Simulation summary

formula & system & functional & Co Bader charge [e] & bond length from the Co atom to its nearest bonded surface atom [Å] \\
\hline
CoCl$_{2}$ surface with (10$\bar{1}$4) orientation & top Co atom (originally bonded to 5 Cl), 1.49 nm² cell & r2SCAN+rVV10 & 1.21 & 2.32 \\